Simulation summary

compound; space group; theory; ⟨ħω_p⟩ [eV]
Cu2Si2As3P; P21/m; r²SCAN, from the Fermi surface; 1.14
PtZn4; Cm, no. 8; r²SCAN, from the Fermi surface; 4.79
AgCd3; I4/mmm, no. 139; r²SCAN, from the Fermi surface; 8.55
Cu3Zn2Ga; P3m1, no. 156; r²SCAN, from the Fermi surface; 4.03